La2OSeF2 (R-3m, no. 166) (at 4 GPa) was studied in PBEsol, where its hole conductivity effective mass (directional harmonic mean) equals 1.177 mₑ.